Pd3Te2Se2 (space group Cm) was studied in SCAN+rVV10 (remark: doubtful: it includes the strain energy of another functional's geometry), where its mixing energy relative to Pd3Te4 and Pd3Se4 in the R-3m structure equals 0.437 meV/atom.